crystal	system	method	lowest Hirshfeld spin population on one ethyl ligand	highest Hirshfeld spin population on one ethyl ligand
gaseous V(O)Et3⁻	doublet, anion of: triethyloxovanadium	ωB97X-D3(BJ)	0.02	0.03